Calculated properties

Task: estimate the r2SCAN+rVV10 result for a single Mo adatom on the Al(111) surface whose outermost layer is one-quarter Ga (remark: this method missed its lab check on metal adatoms; functionals disagree on its spin; the added element's arrangement is assumed; one such structure, met by chance).
Answer: adsorption energy from the free atom, once it has entered or rearranged the surface -3.022 eV